Computed values

tetragonal WTcIr₂ (space group P4/mmm, tetragonal); r2SCAN; bulk modulus B 355 GPa
tetragonal KAlSi (space group P4/nmm, tetragonal); r2SCAN; bulk modulus B 27 GPa
rhombohedral Ba₁₀Ni₅Ta₄O₃₀ (space group R3̄m, rhombohedral); r²SCAN+U; average volume per atom 14.1 A^3/atom
orthorhombic HfZrTiSi₄SbSe (space group Amm2, orthorhombic); r2SCAN; modulus of elasticity in shear 86 GPa; tensile modulus 204 GPa
triclinic Ti₇Ge₁₆WO₄₈(100) surface (space group P1, triclinic); r2SCAN; γ_surf 0.64 J m-2
rhombohedral LiTa(BO₃)₂ (space group R3̄, rhombohedral); r²SCAN+U; formation energy per atom -2.81 eV/atom
hexagonal CsBa₁₁Th₄Au₂₄Zn₈ (space group P6/mmm, hexagonal); r2SCAN; mass density 9.98 g/cc; energy relative to the most stable decomposition products 21 meV/atom; E_coh per atom 3.61 eV/atom; electronic density of states at the Fermi level N(EF) 0.61 per eV per atom
tetragonal CuMg₂InS₄(101) surface (space group I4̄2m, tetragonal); r2SCAN; γ_surf 0.67 J m-2
hexagonal Hf₂ZrNbMoC₅ (space group P6₃mc, hexagonal); r2SCAN; bulk modulus B 278 GPa
tetragonal Cu₂GaAlTe₄ (space group I4̄, tetragonal); HSE06; net magnetic moment μ 0.00 μB per atom
orthorhombic RhPt₂Si₆ (space group Immm, orthorhombic); r2SCAN; formation energy per atom -0.49 eV/atom
tetragonal CuAg₅ (space group P4/mmm, tetragonal); r2SCAN; formation energy per atom 0.04 eV/atom
orthorhombic HfTi₃N₄ (space group Cmmm, orthorhombic); r2SCAN; net magnetic moment μ 0.00 μB per atom
LaSc2O4 (space group Cmcm), neutral O vacancy, O-rich; r2SCAN; energy of formation 6.71 eV
cubic Th₈C₇O (space group Fm3̄m, cubic); r2SCAN; net magnetic moment μ 0.00 μB per atom
monoclinic AcTaO₄ (space group P2/c, monoclinic); r²SCAN+rVV10; formation energy per atom -3.55 eV/atom
tetragonal SrRh₂P₄(321) surface (space group I4/mmm, tetragonal); r2SCAN; γ_surf 0.80 J m-2
trigonal InV₆Se₈ (space group P3̄, trigonal); r2SCAN; modulus of elasticity in shear 40 GPa; tensile modulus 97 GPa
monoclinic KBa₂ReO₆ (space group P2₁/c, monoclinic); HSE06; calculated Eg^dir 3.60 eV
rhombohedral MoO₃ (space group R3, rhombohedral); r²SCAN+U; net magnetic moment μ 0.00 μB per atom
rhombohedral Cd₁₀Ga₃O₁₆ (space group R3̄m, rhombohedral), neutral Va_{O} defect, O-rich; r2SCAN; energy of formation 0.04 eV
triclinic RbLi₁₁TaSb₃S₁₆ (space group P1̄, triclinic); r²SCAN+rVV10; area-weighted mean surface energy from the Wulff construction 0.29 J m-2; area fraction of the dominant facet family in the Wulff shape 52 %; Wulff shape flatness 2.26; elongation of the Wulff polyhedron 1.11; particle sphericity from the Wulff construction 0.78; 5 nm particle formation energy -1.004 eV/atom
Al4Si33C36 (space group P3m1); r2SCAN; modulus of elasticity in shear 187 GPa; tensile modulus 437 GPa
Ga9As8N (space group P1); HSE06; net magnetic moment μ 0.00 μB per atom
tetragonal MnNi₂CdSb₂(101) surface (space group I4̄2d, tetragonal); r2SCAN; work function 4.44 eV
orthorhombic Ba₂Sc₂O₅ (space group Pbam, orthorhombic); r2SCAN; net magnetic moment μ 0.00 μB per atom
tetragonal PrFeSi (space group P4/nmm, tetragonal); r2SCAN; modulus of elasticity in shear 37 GPa; tensile modulus 95 GPa
trigonal Mg₃Pd₂Te₇ (space group P3̄m1, trigonal); r²SCAN+rVV10; mass density 6.46 g/cc; energy relative to the most stable decomposition products 116 meV/atom; E_coh per atom 3.23 eV/atom; electronic density of states at the Fermi level N(EF) 0.48 per eV per atom
rhombohedral Er₃O₃SeCl (space group R3̄m, rhombohedral); vdW-DF-cx (remark: 4f moments left out); net magnetic moment μ 0.00 μB per atom
rhombohedral GaAl₄N₅(101̄1) surface (space group R3m, rhombohedral); r²SCAN+rVV10 (remark: may be polar); γ_surf 2.84 J m-2
Mn2Ni3Si (space group P63/mmc); r2SCAN; modulus of elasticity in shear 104 GPa; tensile modulus 258 GPa
monoclinic CoFeSi₂O₆ (space group P2₁/c, monoclinic); r²SCAN+U; net magnetic moment μ 0.00 μB per atom